DFT results

formula	space group	system	method	remark	phonon mean-free-path threshold below which 50% of heat conduction occurs [nm]
ZnInGaO4	R3m	As on Ga's site, ordered model, neutral, 1e20 defects/cm³, 300 K, relaxation-time approximation	PBEsol (partly with r2SCAN force constants) + T-matrix and Boltzmann transport	the same calculation in r2SCAN missed its lab check; the real, disordered material conducts heat much less well	200